We ran N12 on orthorhombic AgSnSrZn2 (space group Imm2) and found that its formation enthalpy is -0.2 eV/atom.
We ran rMS-RPBEl on tetragonal Al3LaNi (space group I-4m2) (at the lattice parameters of LaNiGa3) and found that its calculated band-gap energy is 0.0 eV.
We ran PET-MAD-S 1.6 (machine-learned potential) on tetragonal AlBaInTe4 (space group P4/nbm) and found that its V/N is 38 Å3/atom.
We ran GGA-PBEsol on AgCuSi (space group P-6m2) and found that its calculated band-gap energy is 0.0 eV.
When monoclinic Cu2S2SiTe2Zn (space group C2) (+1.5% isotropic strain within the (001) plane) is calculated with r²SCAN (remark: without LO-TO splitting), the top zone-centre optical mode is 446 cm⁻¹.
We ran vdW-DF3-opt2 on monoclinic AgBaBr2I (space group C2/m) (remark: doubtful: it includes the strain energy of another functional's geometry) and found that its formation enthalpy is -1.6 eV/atom.
When cubic CuGa2Pd (space group Fm-3m) is calculated with AM05, the N(E) within ~0.2 eV of EF is 0.220 states/eV per atom and the Fermi-surface average of vF is 11.43 10⁵ m/s.
We ran PET-MAD-S 1.6 (machine-learned potential) on monoclinic Li2LuSe4Y (space group P2/m) and found that its formation enthalpy is -1.9 eV/atom.
We ran DFT-LDA on rhombohedral Ca2ClP (space group R-3m) and found that its CBM effective mass is 0.41 mₑ.
We ran GGA-PBEsol on rhombohedral Be2Hg5Te7 (space group R3m) and found that its V/N is 31 Å3/atom.
When monoclinic F5SrTi (space group C2/c) is calculated with r²SCAN, the minimum first-shell distance around Sr is 2.409 Å and the longest Sr bond length in the first coordination shell is 2.573 Å.
When lithium niobate-type magnesium titanate is calculated with SevenNet-l3i5 (machine-learned potential), the arithmetic mean of the Voigt and Reuss shear moduli is 65.15 GPa, the VRH Young's modulus is 171.3 GPa, the elastic tensor component C11 is 283.6 GPa, the elastic tensor component C12 is 124.1 GPa, the elastic tensor component C13 is 86.60 GPa and the elastic tensor component C33 is 238.0 GPa.
When rhombohedral BeMn3Se4 (space group R3m) (at the lattice parameters of BeZn3Se4) is calculated with PBEsol+DMFT, the max. long-lived d moment (PM state) is 4.749 μ_B and the largest instantaneous d-shell moment m_inst is 4.775 μ_B.
We ran GGA-PBEsol on rhombohedral FeKLu2O6 (space group R-3) (remark: without LO-TO splitting) and found that its top zone-centre optical mode is 697 cm⁻¹.
When Sc2Te (space group P4/nmm) is calculated with DFT-LDA, the N(E) within ~0.2 eV of EF is 1.055 states/eV per atom.
When CdN2 (space group P6/mmm) is calculated with GGA-PBEsol, the volumetric mass density is 4.581 g cm⁻³, the average distance from each atom to its closest neighbor is 1.667 Å, the cell parameter a is 2.973 Å, the c is 6.649 Å and the average Cd-site bond length (10 nearest neighbors) is 3.114 Å.
When V5Al (space group Cmmm) (at 15 GPa) is calculated with HISS, the lowest zone-centre optic mode frequency (negative when imaginary) is 169.9 cm⁻¹.
When monoclinic ordered Cs0.5Rb1.5TlAgTe2 (space group Pm) is calculated with HSE, the calculated minimum vertical band gap is 2.047 eV.
We ran SCAN on Rb4Li4Te3Se (space group I4mm) (remark: doubtful: it includes the strain energy of another functional's geometry) and found that its excess enthalpy over a mechanical mixture of P4/nmm RbLiTe and P4/nmm RbLiSe is 9.099 meV/atom.
We ran HSE on tetragonal lithium arsenate (space group I-42m) (remark: doubtful) and found that its directionally averaged hole effective mass (harmonic mean) is 5.968 mₑ.
We ran SCAN+rVV10 on monoclinic PbS2Se2Si (space group C2) and found that its CBM effective mass is 0.44 mₑ.
We ran r²SCAN on MgHg6Te7 (space group R3m) (+0.8% uniaxial strain along [0001]) and found that its elastic strain energy is 0.343 meV/atom and its uniaxial stress (+ tensile, − compressive) is 0.399 GPa.
When hexagonal FeIr3 (space group P6_3/mmc) is calculated with PBEsol+DMFT (remark: not the ground state), the max. long-lived d moment (PM state) is 1.317 μ_B, the largest instantaneous d-shell moment m_inst is 2.222 μ_B and the quasiparticle mass renormalization is 1.711.
When Pb5Au2O8 (space group I4/mmm) (on the lattice of Ba5Au2O8) is calculated with MACE-MPA-0 (machine-learned potential), the lowest zone-centre optic mode frequency (negative when imaginary) is -58.48 cm⁻¹.